When the Σ13 (111) twist grain boundary in diamond-cubic Si is calculated with DFT-PBEsol (remark: not checked against measurements), the grain boundary energy is 0.511 J/m². When the asymmetric 105° grain boundary (-1 -7 0)/(0 0 1) in C49 ZrSi2 is calculated with RPBE (remark: not checked against measurements), the grain boundary energy is 0.58 J/m². We ran DFT (r2SCAN) on the Σ3 [1-10] (44-5)/(-2-27) asymmetric tilt boundary in fcc iridium (remark: this method missed its lab check) and found that its grain boundary energy is 1.433 J/m² and its V<sub>xs</sub>/A is 0.23 angstrom. When the Σ53 (6-41)[11-2] symmetric tilt grain boundary in CsCl-type IrAl is calculated with RPBE (remark: not checked against measurements), the grain boundary energy is 1.375 J/m². When the (1 0 11)[010] symmetric tilt grain boundary in WSi<sub>2</sub> with the C11b structure is calculated with DFT-PBEsol (remark: not checked against measurements), the grain boundary energy is 2.301 J/m². We ran DFT-PBEsol on the (21-32) twin boundary in hcp Zr (remark: the same calculation in r2SCAN missed its lab check) and found that its grain boundary energy is 0.614 J/m². We ran DFT-PBEsol on the (-201) twin boundary in m-ZrO<sub>2</sub> (remark: not checked against measurements) and found that its grain boundary energy is 1.403 J/m². When (10-18)[1-210] symmetric tilt grain boundary in hcp Ru is calculated with DFT-PBEsol (remark: the same calculation in r2SCAN missed its lab check), the grain boundary energy is 1.836 J/m². We ran DFT-PBEsol on the Σ = 17 symmetrical [1-10] tilt boundary on the (223) plane in f.c.c. gold (remark: the same calculation in r2SCAN missed its lab check) and found that its grain boundary energy is 0.377 J/m². When the Σ9 (7 7 10)/(-1 -1 14)[1-10] asymmetric tilt grain boundary in bcc Mo is calculated with DFT-PBEsol (remark: the same calculation in r2SCAN missed its lab check), the grain boundary energy is 2.224 J/m². When the asymmetric 48.6° grain boundary (2 -5 0)/(-14 -1 8) (Σ87) in fluorite CoSi2 is calculated with DFT (r2SCAN) (remark: not checked against measurements), the grain boundary energy is 1.45 J/m². We ran DFT (r2SCAN) on the Σ3 (112)[1-10] symmetric tilt grain boundary in bcc Nb (remark: this method missed its lab check; sensitive to the k-points) and found that its grain boundary energy is 0.239 J/m² and its boundary excess volume V<sub>xs</sub> per unit area is 0.03 angstrom. We ran RPBE on the (40-41) twin boundary in WC-type WC (remark: not checked against measurements; a lower structure may exist) and found that its grain boundary energy is 3.010 J/m². When the Σ9 (111)/(-1-15)[1-10] asymmetric tilt grain boundary in diamond-cubic Ge is calculated with hybrid DFT (HSE06) (remark: not checked against measurements), the grain boundary energy is 0.614 J/m². When the asymmetric 52.2° grain boundary (3 -4 0)/(2 -11 10) (Σ75) in fcc Rh is calculated with DFT-PBEsol (remark: not checked against measurements), the grain boundary energy is 1.69 J/m². When the Σ73 (1 1 12)[1-10] symmetric tilt grain boundary in bcc Ta is calculated with RPBE (remark: the same calculation in r2SCAN missed its lab check), the grain boundary energy is 0.914 J/m². When the (112) twin interface in TiSi<sub>2</sub> (C54 structure) (axes labelled shortest to longest as a, b, c) is calculated with DFT-PBEsol (remark: not checked against measurements), the grain boundary energy is 1.196 J/m². We ran hybrid DFT (HSE06) on the Σ17 (410)[001] symmetric tilt grain boundary in diamond-structure carbon (remark: not checked against measurements) and found that its grain boundary energy is 4.163 J/m². We ran DFT (r2SCAN) on the Σ3 (112)[1-10] symmetric tilt grain boundary in rock-salt TaC (remark: not checked against measurements) and found that its grain boundary energy is 2.143 J/m² and its V<sub>xs</sub>/A is 0.40 angstrom. When the (-311) twinning boundary in the β polymorph of Ga<sub>2</sub>O<sub>3</sub> is calculated with DFT-PBEsol (remark: not checked against measurements), the grain boundary energy is 0.951 J/m². When the Σ77 (645)[11-2] symmetric tilt grain boundary in fcc Al is calculated with DFT-PBEsol (remark: the same calculation in r2SCAN missed its lab check), the grain boundary energy is 0.495 J/m². We ran DFT (r2SCAN) on the Σ25 (710)[001] symmetric tilt grain boundary in fcc Cu (remark: this method missed its lab check; a lower structure may exist) and found that its grain boundary energy is 0.835 J/m² and its V<sub>xs</sub>/A is 0.14 angstrom. We ran DFT-PBEsol on the Σ77 (8-23)[11-2] symmetric tilt grain boundary in CsCl-type RhAl (remark: not checked against measurements) and found that its grain boundary energy is 1.635 J/m². We ran RPBE on the (22-1)/(001)[1-10] asymmetric tilt CSL boundary (Σ = 3) in B1-phase HfN (remark: not checked against measurements; a lower structure may exist) and found that its grain boundary energy is 1.149 J/m².